| formula | symmetry | case | method | volume [Å³/atom] |
|---|---|---|---|---|
| Sc₂Ni₂Ge | Immm, No. 71 | +2% equibiaxial strain in (010) | r2SCAN+rVV10 | 16 |
| Cs₃ClBr₂ | Immm, No. 71 | - | DFT-r2SCAN | 47 |
| Hf₄AlC₂Te | P6̄m2, No. 187 | - | DFT-PBEsol | 17 |
| Li₅NBr₂ | Immm, No. 71 | pressure: 12 GPa | MACE-MPA-0 (machine-learned potential) | 13 |
| TiRhGe | P6̄2m, No. 189 | - | DFT-PBEsol | 15 |
| GaAl₃N₃As | Pm, No. 6 | [100] axis strained uniaxially by -0.8% | DFT (LDA) | 13 |
| MgCd₂S₃ | P3̄m1, No. 164 | - | DFT (LDA) | 19 |
| Pb2SiGe3 | Cm | at 6 GPa | DFT-r2SCAN | 25 |